Computed values

compound; case; functional; remark; isotropic ⁶¹Ni hyperfine interaction [MHz]
c-indium oxide; Ni substituting for In (Ni_In), charge -1, spin 1, on the In site with 6 O at a mean 2.18 Å, about S6 symmetry, nucleus: Ni with 6 O at 2.15 Å, part of the defect and with the most spin; r2SCAN on HSE06 geometries; "transition-metal guests' couplings missed their lab check; much of the isotropic part may be the PAW potential's error; the orbital term is left out, and may be large"; 64.1
alpha-gallium nitride; Ni interstitial (Niᵢ), charge +2, spin 1, about C3v symmetry, nucleus: Ni with 6 N at 2.08 to 2.33 Å and 6 Ga at 2.29 to 2.63 Å, part of the defect and with the most spin; PBEsol on HSE06 geometries; "transition-metal guests' couplings missed their lab check; much of the isotropic part may be the PAW potential's error; the orbital term is left out, and may be large"; 45.4